Calculated properties

[r2SCAN + T-matrix and Boltzmann transport] β-Ga2O3, Mn_Ga, octahedral Ga site, neutral charge state, 4 unpaired electrons, defect concentration 1 × 10²⁰ cm⁻³, directionally averaged (remark: this method missed its lab check; leaves out scattering by the defect's spin or reorientation): lattice thermal conductivity at 200 K = 27.8 W/(m K), lattice thermal conductivity at 400 K = 12.6 W/(m K), lattice thermal conductivity at 600 K = 8.28 W/(m K)
[HSE06 on r2SCAN+rVV10 geometries] RP-structured Ba5Zr4O13, vanishing stress tensor (remark: not checked against measurements): energy relative to 4 perovskite BaZrO3 + 1 rock-salt BaO = -204.9 meV per formula unit
[DD-PBE0 on HSE06 geometries] monoclinic HfO2 (P21/c), Si on Hf's site next to Sr on Hf's site, charge -1, spin 1/2, about C1 symmetry, nucleus: Si with 5 O at 1.67 to 1.84 Å, part of the defect, 3.0 Å from the atom with the most spin (remark: this charge is never the stable one): net spin on the atom (in its Voronoi cell) = -0.003 electrons
[a mean-field microkinetic model on rev-vdW-DF2 (worse than guessing on published processes)] thermal ALD of Rh on Rh(211) from Rh(MeCp)(chd), then O3, then H2, doses: 10 Pa for 2 s then 100 Pa for 10 s then 100 Pa for 10 s, with 5 s purges, chd: 1,3-cyclohexadiene (remark: this model missed its lab check; every site acts as a step edge in the model; the precursor already loosens a ligand as it lands; the model has no sink for the precursor's carbon, so any that stays limits growth; by-products leave only because the model's crowding weakens their binding; self-limited growth; growth that counts as self-limited may still rise with the dose): net Rh growth per cycle (300 °C) = 29 atoms/nm²